Calculated properties

| formula | symmetry | method | atomic volume [Å^3/atom] |
|---|---|---|---|
| Cu3AsTe4 | I-42m, tetragonal | r2SCAN+rVV10 | 26.1 |
| Ba2GeO4 | Pnma, orthorhombic | r2SCAN0 | 16.7 |